Computed values

* ordered W0.25Mo0.75N in Fmm2: PET-MAD-S 1.6 (machine-learned potential) lowest optical phonon at the zone centre (negative if imaginary) 94.45 cm⁻¹